Calculated properties

* amorphous oxide with a metal composition of In:Ga:Zn = 3:1:1, O atom (bonded to 1 In, 1 Ga and 1 Zn; 3.22 Å from the defect) at an O vacancy holding one H (charge -1; as H on metal; the missing O was bonded to 4 In; nearest metals In at 2.1 Å, In at 2.1 Å, In at 2.5 Å, In at 2.6 Å and In at 2.8 Å): DFT (r2SCAN) (remark: not checked against measurements; a learned potential made the glass; it may ionize in a larger cell; metals trap two of the electrons, and in HSE06 such forms are almost never as stable as charge +1; without the cell's charged background, about 0.2 eV higher per unit of positive charge; with the core hole its sign may differ) initial-state O 1s core-level shift (CLS) from the mean O binding energy in the defect-free film 0.08 eV, O 1s binding energy shift without final-state effects, relative to the same atom in the absence of the defect -0.09 eV
* amorphous In-Ga-Zn oxide (In:Ga:Zn = 1:4:1), O atom (bonded to 1 In and 2 Ga; 2.98 Å from the defect) at interstitial H (charge -1; as a hydroxyl; nearest metals Ga at 2.3 Å, Ga at 2.5 Å, Ga at 2.5 Å, Ga at 2.9 Å and In at 3.3 Å): DFT (r2SCAN) (remark: not checked against measurements; a learned potential made the glass; metals trap two of the electrons, and in HSE06 such forms are almost never as stable as charge +1; includes a lasting rearrangement of the glass; without the cell's charged background, about 0.2 eV higher per unit of positive charge; with the core hole its sign may differ) initial-state O 1s core-level shift (CLS) from the mean O binding energy in the defect-free film 0.01 eV, O 1s binding energy shift without final-state effects, relative to the same atom in the absence of the defect 0.11 eV